First-principles data

Crystal; Space group; Case; Functional; Remark; Energy relative to the P-6m2 ordering with 8% unlike pairs [meV per atom]
TiWN2; P-6m2, No. 187; P-6m2 order with 25% unlike pairs; DFT (LDA); doubtful: it includes the strain energy of another functional's geometry; -177.2